Simulation summary

CaF2 (space group Fm-3m), +1% biaxial strain in the (001) plane, other dimensions held / PW91 / conduction-band effective mass: 0.55 m₀
InB2N3 (space group P63/mcm) / rev-vdW-DF2 / conduction-band effective mass: 0.87 m₀
Cd2BeS2Se (space group P3m1) / PBE / conduction-band effective mass: 0.16 m₀
scandium aluminate (space group Pm-3m) / PBEsol / conduction-band effective mass: 0.59 m₀
ZnCa5O6 (space group P-6m2) / optB88-vdW / conduction-band effective mass: 0.52 m₀
cubic cadmium(II) fluoride, same cell size and shape as CaF2 / r²SCAN+D3(BJ) / conduction-band effective mass: 0.40 m₀; vs measured: unstrained CdF2 (Fm-3m): electron mass 0.4 m_e
ordered MoS0.5SeTe0.5 (space group P3m1), -1.5% (0001) biaxial strain / PBE+D3(BJ) / conduction-band effective mass: 0.53 m₀
AlInO3 (space group R3m), -3% (11-20) biaxial strain / r²SCAN+rVV10 / conduction-band effective mass: 0.29 m₀
ordered MoS0.75Te1.25 (space group Cm) / LDA / conduction-band effective mass: 0.61 m₀
ordered Mg0.5Zn0.5Se (space group P3m1) / PBEsol / conduction-band effective mass: 0.13 m₀
gaspéite (nickel(II) carbonate), under uniaxial strain of +2% in the [11-20] direction, other dimensions fixed / PBEsol (remark: doubtful) / conduction-band effective mass: 6.40 m₀
InSbCl3I3 (space group P3), same cell size and shape as BiSbCl3I3 / RPBE+D3 (remark: doubtful) / conduction-band effective mass: 0.92 m₀
calcium metaniobate (space group Fm-3m) / PBE+U / conduction-band effective mass: 0.38 m₀
TiSi3O8 (space group R-3m), (11-20) plane strained biaxially by -2.25%, remaining dimensions unchanged / LDA / conduction-band effective mass: 2.83 m₀
ordered InGa0.5Al0.5Se3, sheet / PBEsol / conduction-band effective mass: 0.31 m₀
MgCdCa8Se10 (space group P3m1) / PBEsol / conduction-band effective mass: 0.40 m₀